When the (0001) face of rhombohedral MgHf$_2$Rh$_4$Zn in No. 166 (top layer a half-occupied layer of Mg, then Rh) is calculated with r²SCAN, the work function φ is 3.76 eV. When the (11$\bar{2}$) face of β-osmium tetraphosphide in No. 2 (top layer 2 P, then 3 P) is calculated with r²SCAN, the work function φ is 5.13 eV.